Simulation summary

Within HSE06, VMnFeSn (space group #216) is found to have a bulk modulus B of 231 GPa. Na$_2$HgSe$_2$ (space group #139) (+0.8% biaxial strain parallel to (001)) was studied in r2SCAN, where its V/N equals 29.9 Å³ per atom.